First-principles data

Within r2SCAN+rVV10, adsorption structure of C2H2 on bare, non-hydroxylated m-HfO2(-111) (coverage 0.76 × 10¹⁴ cm⁻², molecular state) is found to have a shortest adsorbate–surface C–Hf distance of 2.28 angstrom, a shortest adsorbate–surface C–O distance of 1.41 angstrom, a largest Δr(C–C) upon adsorption of 0.137 angstrom and a largest C-H bond length change, adsorbed minus free molecule of 0.031 angstrom.